| crystal | symmetry | system | functional | remark | result |
|---|---|---|---|---|---|
| loss of one H atom from adsorbed CH2NH2 to the Ru(10-11) surface, leaving CH2NH* and H* | - | - | rev-vdW-DF2 | this method missed its lab check | forward barrier Ea,fwd, referenced to the adsorbed reactant 0.80 eV |
| parkerite-type Ni3Bi2Se2 | - | r2SCAN structure, axes c < b < a | PBEsol + Boltzmann transport with a constant mean free path | not checked against measurements | relative resistivity change in a transverse magnetic field (orbital effect, averaged over three axes, B times mean free path of 100 T nm) 1.6 %; relative resistivity change in a transverse magnetic field (orbital effect, averaged over three axes, B times mean free path of 1000 T nm) 45 %; orbital Δρ∥/ρ0 averaged over three axes at Bℓ = 100 T·nm 0.91 %; orbital Δρ∥/ρ0 averaged over three axes at Bℓ = 1000 T·nm 20 % |
| reaction Ni(EtCp)2* → Ni(cyclo[C(CHCH3)CHCHCHCH])(EtCp)* + H* on Ni(111) | - | - | harmonic transition-state theory on RPBE//rev-vdW-DF2 | the reactant is unbound in this method, so this means little | lg(k_fwd/s⁻¹) at 200 °C 6.1; lg(k_fwd/s⁻¹) at 300 °C 7.3; lg(k_fwd/s⁻¹) at 400 °C 8.2 |
| antipolar Pbca phase of Hf0.5Zr0.5O2 with Mg substituted on 3.12% of the cation sites and 1.56% of the O sites vacant for charge compensation | - | clamped to the polar phase's (111) plane at -2% biaxial strain, in its own lowest orientation, one quasi-random Zr16Hf15MgO63 cell | r2SCAN+rVV10 | not checked against measurements | ΔE relative to the polar Pca2_1 film -20.4 meV per formula unit |
| decomposition of surface-bound Mo(PF3)2 to surface-bound Mo(PF3) and PF3 on silicon-terminated tetragonal MoSi2(112) | - | - | RPBE//rev-vdW-DF2 | this method puts whole depositions too far uphill | energy of reaction with all species adsorbed separately 1.33 eV |
| antipolar Pbca phase of ZrO2 with Gd substituted on 6.25% of the cation sites and 1.56% of the O sites vacant for charge compensation | - | clamped to the polar phase's (001) plane at +3% biaxial strain, in its own lowest orientation, one quasi-random Zr30Gd2O63 cell | r2SCAN+rVV10 | not checked against measurements | minimum pseudocubic lattice parameter 4.931 Å; second-longest pseudocubic lattice parameter 5.240 Å; longest pseudocubic lattice parameter 5.435 Å |
| a-SiO2 functionalized with OH at 4.1 groups/nm² | - | O atom (bonded to C and Al, and to Si of the surface) of intact adsorbed AlMe2(OiPr), coverage 0.69 per nm² | PBEsol ΔSCF on r2SCAN+rVV10 geometries | not checked against measurements; one small patch, and a learned potential made the glass; the surface is metastable, as it has a lower form; at best metastable, as a reacted form is lower | BE(O 1s) − BE(O 1s of O bonded to C and Al in AlMe2(OiPr) gas) 1.81 eV |
| bare RuAl(110) | - | C atom (bonded to H, 2 C and Co; one of 6 alike) of intact adsorbed CoCp2, coverage 1.00 per nm² | RPBE ΔSCF on r2SCAN+rVV10 geometries | not checked against measurements; partly dissociated, with a bond stretched by over 18%; at best metastable, as a reacted form is lower | ΔEB(C 1s) relative to C bound to 4 H in CH4(g), with the adsorbate-free work function φ added to the Fermi-referenced EB -1.87 eV |
| Si(100)-2×1:H, with a single H on every dimer atom | - | reaction Mo(MeCp)(CO)2(NO) → MoC8H7NO3* (in which the surface's Si-Si bond parts; Mo(MeCp)(CO)2(NO) = dicarbonyl(methylcyclopentadienyl)(nitrosyl)molybdenum), 1.18 nm² cell, gas at 10 Pa | transition-state theory on rev-vdW-DF2//r2SCAN+rVV10 | this method missed its lab check on sticking probabilities; a higher saddle may lie on the way; other bonds change too; with estimated vibrations | log10 of the net rate per site in s⁻¹ at 150 °C, ignoring competing reactions -24.9; log10 of the net rate per site in s⁻¹ at 250 °C, ignoring competing reactions -20.4; log10 of the net rate per site in s⁻¹ at 350 °C, ignoring competing reactions -17.3; log10 of the net rate per site in s⁻¹ at 450 °C, ignoring competing reactions -15.0 |
| Cs7O (cesium oxide) | P-6m2, No. 187 | r2SCAN structure | hybrid DFT (HSE06) | - | areal ballistic conductance for transport normal to the (0001) plane 0.103 ×10¹⁵ S/m²; areal ballistic conductance for transport normal to the (10-10) plane 0.109 ×10¹⁵ S/m²; areal ballistic conductance for transport normal to the (11-20) plane 0.113 ×10¹⁵ S/m²; areal ballistic conductance for transport normal to the (10-11) plane 0.116 ×10¹⁵ S/m² |
| SiCl adsorbed on Si-terminated ZrSi2(021) (axes c < a < b) | - | - | rev-vdW-DF2 | - | shortest bond between an Si atom of the adsorbate and an Si atom of the surface 2.41 Å; shortest adsorbate-to-substrate Si–Zr bond distance 2.94 Å; internal Si-Cl bond length of the adsorbate 2.09 Å |
| zinc-blende GaSb | F-43m | Sn on Sb's site | r2SCAN+rVV10 | - | Bader charge of the Sn atom in charge state -1 -0.05 e |
| cyclo[C(CHC)CCCHCH] adsorbed on Ir(111) | - | - | rev-vdW-DF2 | - | shortest adsorbate-to-substrate C–Ir bond distance 1.98 Å; longest C–C bond in the adsorbed species 1.47 Å |
| one Ni atom on free-standing monolayer 1H-MoS2 with two S vacancies, one in each face and as close as they can be, at 2% biaxial tension | - | - | rev-vdW-DF2 on r2SCAN+rVV10 geometries | not checked against measurements; the top is a crossing of two electronic states | through-plane migration barrier across the sheet from the landing site 1.26 eV |
| amorphous Al2O3 with 7.2 OH per nm² | - | MoF6 adsorbed on a full inhibitor layer of (dimethylamino)trimethylsilane (bound by SiMe3(NMe2) + H* → SiC3H9* + C2H7N; 2.7 per nm²), 1.11 nm² cell, gas at 10 Pa | transition-state theory on r2SCAN+rVV10 | not checked against measurements; one patch of a glass that a learned potential made; the slab has a lower form; with estimated vibrations | log10(equilibrium coverage) of the molecularly adsorbed species at 400 °C, as a fraction of sites and with reactions neglected -8.2 |
| clean Ru(0001) vs. methylated amorphous SiO2 as a proxy for SiOCH, with Si-CH3 and OH densities of 2.8 and 1.4 nm⁻² | - | initial uptake of tricarbonyl(trimethylenemethane)ruthenium after the inhibitor thiophene (100 Pa; a layer with a one-molecule gap in each cell wherever it stays), precursor at 10 Pa | transition-state theory on optB88-vdW//r2SCAN+rVV10 (no better than guessing on published processes) | r2SCAN+rVV10 missed its lab check on sticking probabilities; first steps on ideal surfaces, not a film's selectivity; one patch of a glass that a learned potential made; the slab may have a lower form; this approach missed its lab check on selectivity; uptake on Ru(0001) is rough; uptake on SiOCH may be too low | log10(R_Ru(0001)/R_SiOCH) for uptake at 150 °C 7.3 |
| clean AlN(10-10) | - | band of the Al-N stretch of NH bonded to Al and N (mixed with the skeletal bend at NH2 bonded to Al and N; one mode per cell) at the reacting site after the step N2H4(g) → N2H3* + H* (at two bonded surface atoms (bare Al and bare N)), 1.2 nm² cell | rev-vdW-DF2 | the product may have lower forms | average length of the bonds undergoing the stretching vibration 1.895 Å |
| Si dangling bond (backed by three Si) with added OH near the interface of HfO2 on Si(001) | - | 0.6 Å into the Si from interface 1, the upper (001) face of Si against HfO2 | DFT (r2SCAN) | one site in one model; the site was built around H, so may be tight; a lower structure may be missing; not checked against measurements | passivation reaction energy (negative if exothermic) exchanging atoms with O2 molecules and H2 molecules (Fermi level at mid-gap of Si) -3.90 eV; passivation energy with H2O, releasing 1/2 H2 (negative if exothermic, Fermi level at Si midgap) -1.42 eV |
| gaseous BCl(NEtMe) | - | name: chloro(ethylmethylamido)boron | ωB97M-V without VV10//ωB97X-D3(BJ) | - | permanent electric dipole moment 2.98 D |
| SiH3 adlayer on Si-terminated TaSi2(10-12) | - | 1.53 nm² cell | rev-vdW-DF2 | at best metastable in rev-vdW-DF2 | work function for an areal density of 6.5 adsorbates per nm² 4.52 eV; average QTAIM (Bader) charge per adsorbate at 6.5 nm⁻² -0.21 e |
| hexagonal SiC (4H, P6₃mc) containing 7.6×10²⁰ Sb atoms/cm³ in place of 1.56% of the Si atoms | - | periodic array of neutral dopants, site beside 4 C (hexagonal), at the undoped r2SCAN lattice, site symmetry 3m, no spin-orbit coupling | TASK on r2SCAN geometries | the same calculation in HSE06 missed its lab check; another form is close in energy, and other methods may prefer it | calculated change in the gap between the host-like VBM and CBM on doping -0.041 eV |
| otherwise H-covered Al0.25Ga0.75N(0001) | - | reaction NH3(g) + CH3* → NH2* + CH4(g) (exchange with a surface group; the molecule's H atom bonds to the surface group's C atom, and the rest of the molecule stays on the surface) at a surface Ga atom, H on three top atoms in four, a neighbouring Ga bears H, 1.04 nm² cell | transition-state theory on HSE06-D3(BJ)//r2SCAN+rVV10 | not checked against measurements; one random arrangement of the alloy | log10(rate/s⁻¹) per free site from the gas at 1 Torr, 700 °C 4.1; log10(rate/s⁻¹) per free site from the gas at 1 Torr, 900 °C 3.8; log10(rate/s⁻¹) per free site from the gas at 1 Torr, 1100 °C 3.6; log k (base 10, s⁻¹) referenced to the adsorbed state, T = 700 °C 5.3; log k (base 10, s⁻¹) referenced to the adsorbed state, T = 900 °C 6.6; log k (base 10, s⁻¹) referenced to the adsorbed state, T = 1100 °C 7.6 |
| Au adatom on Cu(111) | - | - | RPBE | the same calculation in r2SCAN+rVV10 missed its lab check on barriers | adatom migration barrier for hopping in the most favourable direction 0.061 eV |
| dissociative electron capture by gaseous SiFBr to give SiBr⁻ and atomic fluorine | - | - | ωB97M-V//ωB97X-D3(BJ) | not checked against measurements | reaction threshold energy from thermochemistry at 0 K 5.10 eV |
| β-Si3N4 | - | As at the Si position, charge +1, no free-carrier scattering, 1e20 defects/cm³, averaged over directions | HSE06 (partly with r2SCAN force constants) + T-matrix and Boltzmann transport | the same calculation in r2SCAN missed its lab check on dopants that give free carriers; this method makes the pure crystal's conductivity far too high | lattice thermal conductivity κL at 300 K in the mass-only approximation for defect scattering 120 W m-1 K-1 |
| the aqueous reaction HF + SiH2(GeH3)2 → SiHF(GeH3)2 + H2 | - | undissociated molecules at 1 mol/L in pure water, no explicit solvent | DLPNO-CCSD(T)/CBS//B3LYP-D4 plus ωB97M-V/SMD solvation | checked against only a few measurements; the continuum hydrates HF too weakly | reaction Gibbs energy ΔrG at 25 °C -74.5 kJ mol⁻¹ |
| dissociative electron capture by gaseous SiCl(OSiH3) to give Si(OSiH3)⁻ and atomic chlorine | - | - | r2SCAN-D4//ωB97X-D3(BJ) | not checked against measurements | reaction threshold energy from thermochemistry at 0 K 3.68 eV |
| amorphous In-Ga-Zn-O (In:Ga:Zn = 3:1:2) | - | O atom (bonded to 2 In, 1 Ga and 1 Zn; 3.36 Å from the defect) at interstitial H (charge +1; as a hydroxyl; nearest metals Zn at 2.3 Å, Zn at 2.3 Å, Zn at 2.5 Å, In at 2.6 Å and In at 2.7 Å) | DFT (r2SCAN) | not checked against measurements; a learned potential made the glass; without the cell's charged background, about 0.2 eV higher per unit of positive charge; with the core hole its sign may differ | initial-state O 1s core-level binding energy shift relative to the O average in the defect-free film -0.20 eV; initial-state chemical shift of the O 1s XPS binding energy from the same atom's defect-free value 0.07 eV |
| adsorbed MoO2F2 on Mo(110) | - | - | rev-vdW-DF2 | this method missed its lab check on binding energies | harmonic ΔG_ads at 200 °C, 10 Pa -2.68 eV; harmonic ΔG_ads at 300 °C, 10 Pa -2.41 eV; harmonic ΔG_ads at 400 °C, 10 Pa -2.13 eV |
| amorphous In-Ga-Zn-O (In:Ga:Zn = 4:1:1) | - | O atom (bonded to 3 In and 1 Zn at 2.09 to 2.40 Å), defect-free, quenched sample 2 | DFT (r2SCAN) | such values missed their lab check; a learned potential made the glass | ¹⁷O NMR quadrupolar coupling parameter C_Q 3.18 MHz; EFG asymmetry parameter η 0.49 |
| gaseous Zr(MeCp)2Me(OMe) | - | name: methoxo(methyl)bis(methylcyclopentadienyl)zirconium | binary-encounter-Bethe (BEB) theory on Hartree-Fock orbitals with an ωB97M-V threshold | not checked against measurements; Hartree-Fock's electronic state may differ from DFT's | electron-impact TICS at 8 eV 0.0141 Å²; electron-impact TICS at 10 eV 0.971 Å²; electron-impact TICS at 12 eV 2.79 Å²; electron-impact TICS at 15 eV 6.09 Å²; electron-impact TICS at 20 eV 13.9 Å²; electron-impact TICS at 30 eV 25.7 Å² |
| an isolated pair of neutral La atoms | - | lowest electronic state found, head-on collision, by centre-of-mass energy | scalar-relativistic Hartree-Fock | not checked against measurements | distance of closest approach at 1 eV 2.459 Å; distance of closest approach at 3 eV 2.271 Å; distance of closest approach at 10 eV 1.987 Å; distance of closest approach at 30 eV 1.699 Å; distance of closest approach at 100 eV 1.369 Å; distance of closest approach at 300 eV 1.042 Å |